Calculated properties

At the r²SCAN+rVV10 level, Al4BiAs3 (space group P-43m) shows a magnetic moment of 0.0 μB per atom. According to Meep, on PBEsol, rhombohedral Y3Rh4Hg (space group R-3m) (gap: HSE06) has a mask ΔBF between two pitches of 9.1 nm and a contrast of the reticle's dense line/space pattern of 93.6 %. At the DFT (r2SCAN) level, Cu3Au7 (space group P4/mmm) shows a bulk modulus of 154 GPa. According to DFT (r2SCAN), rhombohedral Bi2Te3 (space group R-3m) has a magnetic moment of 0.0 μB per atom.